## tetragonal NaBBr4 (I-42m, No. 121)
r2SCAN meta-GGA results
volume per atom: 29 Å3/atom

## tetragonal Li7Lu3Ir2 (P4/mmm, No. 123)
r2SCAN meta-GGA results
volume per atom: 21 Å3/atom

## rhombohedral InNbF6 (R-3, No. 148)
r2SCAN meta-GGA results
volume per atom: 16 Å3/atom

## monoclinic La2Bi3Te3I9 (Cm, No. 8)
HSE06+D3 results
volume per atom: 37 Å3/atom